First-principles data

According to PW6B95-D3(BJ)//ωB97X-D3(BJ), the gas-phase adduct of W(CO)5 with N2H4 preceding oxidative addition to form W(NH2)2(CO)5 (spin-zero state) (remark: not checked against measurements) has an enthalpy at 298 K relative to the separated reactants of -137.6 kJ/mol.
According to ωB97M-V//ωB97X-D3(BJ), the exit-channel complex of the gas-phase CH3CH2OH + Si(OCH3)(OSiH3)3 → Si(OH)(OSiH3)3 + CH3CH2OCH3 reaction (singlet; second reactant: a molecular model of a methoxy group; surface modeled: silica) (remark: not checked against measurements) has an enthalpy at 298 K relative to the separated reactants of -54.0 kJ/mol.
According to PW6B95-D3(BJ)//ωB97X-D3(BJ), the reactant complex of the gas-phase abstraction Al(CH3CH(CH3)O)(CH3)2 + CH3 → Al(CH3C(CH3)O)(CH3)2 + CH4 (2S+1 = 2) (remark: not checked against measurements) has an enthalpy at 298 K relative to the separated reactants of -28.1 kJ/mol.
At the ωB97M-V//ωB97X-D3(BJ) level, the reactant-side complex (gas-phase ligand exchange, NbBr5 + AlCl3 → NbBr4Cl + AlBrCl2) (spin-zero state) (remark: not checked against measurements) shows an enthalpy at 298 K relative to the separated reactants of -58.6 kJ/mol.
According to PW6B95-D3(BJ)//ωB97X-D3(BJ), the reactant complex of the gas-phase abstraction Ir(MeCp)(cod) + OH → Ir(cyclo[CH2CH2CHCHCH2CHCHCH])(MeCp) + H2O (doublet; cod: 1,5-cyclooctadiene) (remark: not checked against measurements) has an enthalpy at 298 K relative to the separated reactants of -63.2 kJ/mol.
According to r2SCAN-D4//ωB97X-D3(BJ), the reactant complex of the gas-phase oxidative addition Ru(dmbd)(CO)2 + CH3OH → RuH(CH3O)(dmbd)(CO)2 (singlet; dmbd: 2,3-dimethylbutadiene) (remark: not checked against measurements) has an enthalpy at 298 K relative to the separated reactants of -69.9 kJ/mol.
According to PBE0-D3(BJ)//ωB97X-D3(BJ), the product complex of the gas-phase ligand exchange SiF4 + AlH3 → SiHF3 + AlH2F (singlet) (remark: not checked against measurements) has an enthalpy at 298 K relative to the separated reactants of -79.7 kJ/mol.
At the PW6B95-D3(BJ)//ωB97X-D3(BJ) level, an intermediate of the gas-phase ligand exchange RuCp2 + AlCl3 → RuCpCl + AlCpCl2 (singlet, both breaking and forming bonds present) (remark: not checked against measurements) shows an enthalpy at 298 K relative to the separated reactants of 67.5 kJ/mol.